{"compound": "Mg2Zn4Se4STe", "space_group": "Cm", "method": "r2SCAN meta-GGA", "hole conductivity effective mass (directional harmonic mean) [m₀]": 0.383, "ΔH_mix relative to Mg2Zn4Se5Te (Cm) and Mg2Zn4S5Te (Cm) [meV/atom]": 2.719}
{"compound": "monoclinic CdGeBr4", "space_group": "C2/m", "method": "DFT-LDA", "remark": "doubtful", "hole conductivity effective mass (directional harmonic mean) [m₀]": 1.109}
{"compound": "rhombohedral Bi2Te3", "space_group": "R-3m", "method": "rev-vdW-DF2", "remark": "doubtful: the gap is so narrow that the bands may be inverted", "hole conductivity effective mass (directional harmonic mean) [m₀]": 0.084, "observed": "hole mass = 0.21 m_e (300 K)"}
{"compound": "MgAsSe3", "space_group": "R-3", "method": "r2SCAN+D3(BJ)", "remark": "doubtful", "hole conductivity effective mass (directional harmonic mean) [m₀]": 0.894}
{"compound": "rhombohedral Pb2HfZrO6", "space_group": "R-3", "method": "SCAN", "hole conductivity effective mass (directional harmonic mean) [m₀]": 0.730, "median optical excitation energy [eV]": 6.498}
{"compound": "Mg2C", "space_group": "Fm-3m", "method": "r2SCAN+D3(BJ)", "hole conductivity effective mass (directional harmonic mean) [m₀]": 0.392}
{"compound": "rhombohedral Li4CaSb2", "space_group": "R-3m", "method": "TASK", "hole conductivity effective mass (directional harmonic mean) [m₀]": 0.342}
{"compound": "rhombohedral Sn2PtSe6", "space_group": "R-3", "method": "rev-vdW-DF2", "hole conductivity effective mass (directional harmonic mean) [m₀]": 0.285}
{"compound": "monoclinic GaAl4P4As", "space_group": "Cm", "method": "GGA-PBEsol", "hole conductivity effective mass (directional harmonic mean) [m₀]": 0.332, "GH [GPa]": 45.51, "E_VRH [GPa]": 115.5, "isotropic Poisson ratio (VRH)": 0.269, "theoretical Vickers hardness (Hv, empirical model) [GPa]": 6.871}
{"compound": "tetragonal Nb2FePtSn2", "space_group": "I-42d", "method": "GGA-PBEsol", "hole conductivity effective mass (directional harmonic mean) [m₀]": 1.114, "GH [GPa]": 70.41, "E_VRH [GPa]": 186.1, "elastic modulus C11 [GPa]": 276.0, "elastic modulus C12 [GPa]": 128.1, "elastic modulus C13 [GPa]": 118.9}
{"compound": "monoclinic Cu2Hg4Al2Te3Se5", "space_group": "Pm", "method": "r2SCAN meta-GGA", "remark": "doubtful: the gap is so narrow that the bands may be inverted", "hole conductivity effective mass (directional harmonic mean) [m₀]": 0.135}
{"compound": "hexagonal BaAl4O7", "space_group": "P6_3/m", "method": "DFT-LDA", "remark": "doubtful", "hole conductivity effective mass (directional harmonic mean) [m₀]": 3.526}
{"compound": "CsK2I2Br", "space_group": "Cmmm", "method": "HSEsol", "remark": "doubtful", "hole conductivity effective mass (directional harmonic mean) [m₀]": 1.023}
{"compound": "monoclinic TeSe3O8", "space_group": "C2", "method": "GGA-PBEsol", "remark": "doubtful", "hole conductivity effective mass (directional harmonic mean) [m₀]": 2.637, "isotropic Poisson ratio (VRH)": 0.235}
{"compound": "monoclinic Ge2ZrF8", "space_group": "C2/m", "system": "nanosheet, 3 layers thick", "method": "HISS", "remark": "doubtful", "hole conductivity effective mass (directional harmonic mean) [m₀]": 1.789}
{"compound": "monoclinic AlB2P2As", "space_group": "C2", "method": "r2SCAN+SOC", "hole conductivity effective mass (directional harmonic mean) [m₀]": 0.265}
{"compound": "monoclinic Mg6S5Se", "space_group": "C2/m", "method": "r2SCAN meta-GGA", "hole conductivity effective mass (directional harmonic mean) [m₀]": 0.511}
{"compound": "Ba3Sr5S8", "space_group": "Amm2", "method": "r2SCAN meta-GGA", "hole conductivity effective mass (directional harmonic mean) [m₀]": 0.521, "ΔH_mix relative to BaS (P63/mmc) and SrS (P63/mmc) [meV/atom]": 22.86}
{"compound": "monoclinic Mg6Te5Se", "space_group": "C2/m", "method": "vdW-DF-cx", "remark": "doubtful", "hole conductivity effective mass (directional harmonic mean) [m₀]": 0.312}
{"compound": "tetragonal Ta4Ru2NiPdSn4", "space_group": "I-4", "method": "GGA-PBEsol", "hole conductivity effective mass (directional harmonic mean) [m₀]": 0.549, "GH [GPa]": 73.14, "E_VRH [GPa]": 192.4, "highest Gamma-point phonon wavenumber of the calculated cell [cm-1]": 247.9, "ΔH_mix relative to Ta2RuNiSn2 (I-42d) and Ta2RuPdSn2 (I-42d) [meV/atom]": 2.688, "isotropic Poisson ratio (VRH)": 0.315}
{"compound": "NaHClBr", "space_group": "Cm", "method": "PBEsol+D3(BJ)", "hole conductivity effective mass (directional harmonic mean) [m₀]": 1.819}
{"compound": "rhombohedral ordered OsSi0.25Ge0.75", "space_group": "R3", "method": "HSE06 hybrid DFT", "hole conductivity effective mass (directional harmonic mean) [m₀]": 0.746, "median optical excitation energy [eV]": 4.480, "ΔH_mix relative to OsGe (P213) and OsSi (P213) [meV/atom]": 9.401}
{"compound": "Cs2PbCl2Br2", "space_group": "I4/mmm", "method": "GGA-PBEsol", "hole conductivity effective mass (directional harmonic mean) [m₀]": 0.349, "GH [GPa]": 6.84, "E_VRH [GPa]": 18.11, "elastic modulus C11 [GPa]": 42.44, "elastic modulus C12 [GPa]": 5.38}
{"compound": "Zr2Ni2GaSb", "space_group": "I-42d", "method": "r2SCAN meta-GGA", "hole conductivity effective mass (directional harmonic mean) [m₀]": 0.774}
{"compound": "monoclinic BaSrBi4O12", "space_group": "C2/m", "method": "r2SCAN+rVV10", "remark": "doubtful", "hole conductivity effective mass (directional harmonic mean) [m₀]": 4.107}
{"compound": "triclinic GaSe2", "space_group": "P-1", "system": "nanosheet, 2 layers thick", "method": "r2SCAN+D3(BJ)", "hole conductivity effective mass (directional harmonic mean) [m₀]": 2.144}
{"compound": "monoclinic ordered HfS0.2Se1.8", "space_group": "Cm", "method": "r2SCAN+D3(BJ)", "hole conductivity effective mass (directional harmonic mean) [m₀]": 0.564}
{"compound": "orthorhombic GaB2P3", "space_group": "Imm2", "method": "N12", "hole conductivity effective mass (directional harmonic mean) [m₀]": 0.294}
{"compound": "La2FeAlO6", "space_group": "I4/m", "method": "HISS", "remark": "not the ground state", "hole conductivity effective mass (directional harmonic mean) [m₀]": 1.547, "maximum local spin moment [Bohr magnetons]": 4.211}
{"compound": "monoclinic InSb5Se4Te5", "space_group": "Cm", "system": "nanosheet, 2 layers thick", "method": "rVV10", "hole conductivity effective mass (directional harmonic mean) [m₀]": 0.331}
{"compound": "Cd2Zn8Se3S5Te2", "space_group": "C2", "method": "r2SCAN meta-GGA", "hole conductivity effective mass (directional harmonic mean) [m₀]": 0.513, "ΔH_mix relative to CdZn4Se4Te (Imm2) and CdZn4S4Te (Imm2) [meV/atom]": 6.635}
{"compound": "tetragonal CdZn2HgSe4", "space_group": "I-4", "method": "TASK", "hole conductivity effective mass (directional harmonic mean) [m₀]": 0.281}